## amorphous Sb53Te22S18Se7
r2SCAN+rVV10 results
remark: a learned potential made the glass
mean Born charge (S): -2.70 e
mean Born charge (Sb): 2.21 e
mean Born charge (Se): -2.71 e
mean Born charge (Te): -2.16 e